First-principles data

Fe1 La2 N3 [C2/c]; r²SCAN; nearest neighbours (Fe–N): 1.86 Å; nearest neighbours (La–N): 2.50 Å
F3 Fe1 [C2/m]; r²SCAN+U+rVV10; nearest neighbours (Fe–F): 1.94 Å
Mg2 Si2 Sr1 [I4/mmm]; r²SCAN; nearest neighbours (Si–Si): 2.44 Å; nearest neighbours (Mg–Si): 2.74 Å; nearest neighbours (Sr–Si): 3.41 Å
Na3Y2CrO6 [C2/m]; r²SCAN+U; nearest neighbours (Cr–O): 2.07 Å; nearest neighbours (Y–O): 2.26 Å; nearest neighbours (Na–O): 2.36 Å